Simulation summary

* Pt$_4$InP (P4/mmm), neutral $\mathrm{V_{In}}$, 24-atom cell: PBEsol density of states within about 0.4 eV of the Fermi energy 0.379 states/eV per atom
* Ti$_2$Pt$_3$Se$_{10}$ (C2/m), two-dimensional structure, 2 layers: r²SCAN+D3(BJ) cleaving energy 0.4 J/m²